With DFT-LDA, we obtain for Zr4ZnIn (110) (space group C2/m, #12) (slab thickness = 14.5 Å) a calculated VBM–CBM gap of 0.0 eV.
Calculations on Sc7NiCl12 (space group R-3, #148) with GGA-PBEsol yield a calculated largest E_g near the Fermi energy of 0.236 eV.
Calculations on B2AsP (space group P-4m2) with LAK yield an atomic volume of 13 Å3/atom.
Calculations on Cu substituting for Ge in a sheet of Ge2AlTaO6 (1 in 6) with TASK (remark: doubtful) yield an electron work function of 6.3 eV.
With DSH, we obtain for a neutral Ga-on-P antisite in Ga3AlPAs3 (space group Pmm2, #25) (32-atom supercell) (remark: doubtful) a net spin magnetization integrated over the cell of 0.250 Bohr magnetons and a highest spin magnetic moment among all atomic sites of 0.045 Bohr magnetons.
Calculations on Zn substituting for In (site 5 of 5) in In5Al2N3As4 (space group R3m) (1 in 15) with HSE yield a near-Fermi-level density of states (DOS, window half-width ≈ 0.4 eV) of 0.073 states/eV per atom.
Calculations on Ta5Pd (010) (space group Cmmm, #65) (slab thickness = 6.7 Å) with GGA-PBEsol yield a surface formation energy of 3.0 J m-2.
Calculations on a neutral Se vacancy in Bi3Se3O (space group P63/m) (28-atom cell) with r²SCAN yield a near-Fermi-level density of states (DOS, window half-width ≈ 0.4 eV) of 0.264 states/eV per atom.
With GGA-PBEsol, we obtain for the (100) surface of Pd8AgZn2 (space group C2/m) (13.1 Å film) a surface formation energy of 1.8 J m-2.
With MGGAC, we obtain for a neutral Pd-on-Y antisite (next to 6 In, 1 Pd and 7 Rh) in Y2Rh3PdIn2 (space group P3m1) (32-atom cell) a near-Fermi-level density of states (DOS, window half-width ≈ 0.4 eV) of 0.600 states/eV per atom.
With HSE, we obtain for a neutral interstitial H atom in YSc4InN6 (space group P-3m1, #164) (36-atom supercell) a calculated largest E_g near the Fermi energy of 1.163 eV and a calculated E_LUMO − E_HOMO of 0.000 eV.
Calculations on a neutral Cu vacancy in Mg2NiCu3 (space group R-3m) (24-atom cell, from the pure elements) with DFT-LDA (remark: doubtful: it includes the strain energy of another functional's geometry) yield a formation energy E_f of 1.5 eV.
Calculations on HfMoSi4 (110) (space group P4/mmm, #123) (slab thickness = 4.5 Å) with TM yield a calculated VBM–CBM gap of 0.0 eV.
With AK13, we obtain for V substituting for U in K2UO4 (space group I4/mmm) (20% V) a net spin magnetization integrated over the cell of 1 Bohr magnetons and a highest spin magnetic moment among all atomic sites of 0.107 Bohr magnetons.
With PET-OMat-S (machine-learned potential), we obtain for BaVNiAsP (space group C2221, #20) a transverse acoustic velocity v_T in polycrystalline form of 2.334 km s⁻¹ and a Θ_D (elastic) of 283.4 K.
With PET-OMat-S (machine-learned potential), we obtain for a Mn-on-Rh substitution in IrRh2Pt (space group P4/mmm, #123) (substitution level 1/16) an energy of substitution of -0.6 eV.